DFT results

compound	space group	theory	result
orthorhombic YbPdSn	-	r²SCAN	closest Pd–Sn contact distance 2.70 Å; closest Yb–Pd contact distance 3.04 Å
strontium nickel arsenide (Sr2NiAs2)	C2/m, #12	r²SCAN	closest Ni–As contact distance 2.31 Å; closest Sr–As contact distance 3.18 Å
yttrium zirconium phosphide (YZr5P6)	C2/m, #12	r²SCAN	closest Zr–P contact distance 2.63 Å; closest Y–P contact distance 2.72 Å
Ti4C2SbS	P-6m2, #187	r²SCAN	closest Ti–C contact distance 2.15 Å; closest Ti–S contact distance 2.51 Å; closest Ti–Sb contact distance 2.90 Å
AgAuGa4	P4/mmm	r²SCAN	closest Au–Ga contact distance 2.64 Å; closest Ag–Ga contact distance 2.65 Å
hafnium titanium rhodium antimonide (HfTiRh2Sb2)	Pm, #6	r²SCAN	closest Rh–Sb contact distance 2.63 Å; closest Ti–Rh contact distance 2.63 Å; closest Hf–Rh contact distance 2.68 Å
intermetallic Nb2RuAl3	P6_3/mmc, #194	r²SCAN	closest Ru–Al contact distance 2.51 Å; smallest niobium–niobium separation d_min 2.86 Å
Ru2AuZn9	P4/mmm	r²SCAN	closest Ru–Zn contact distance 2.60 Å; smallest zinc–zinc separation d_min 2.62 Å; closest Au–Zn contact distance 2.68 Å